{"compound": "amorphous InGaZnO₄ (a-InGaZnO₄)", "system": "In atom (neighbours O at 2.10, 2.13, 2.15, 2.23, 2.26 and 2.40 Å; nearest metal Zn at 3.07 Å; 4.02 Å from the defect) at an O vacancy holding one H (charge 0; as H on metal; the missing O was bonded to 1 In, 1 Ga and 1 Zn; nearest metals Ga at 1.6 Å, In at 1.8 Å, Ga at 2.6 Å, Ga at 3.5 Å and Ga at 3.6 Å)", "method": "LAK on r²SCAN geometries", "remark": "not checked against measurements; a learned potential made the glass; the structure isn't a minimum in HSE06; the isotropic part lacks core polarization; this form is never the stable one in HSE06", "isotropic ¹¹⁵In hyperfine coupling [MHz]": 61.1, "principal ¹¹⁵In hyperfine value (smallest in size) [MHz]": 58.9, "principal ¹¹⁵In hyperfine value (middle in size) [MHz]": 58.9, "principal ¹¹⁵In hyperfine value (largest in size) [MHz]": 65.6}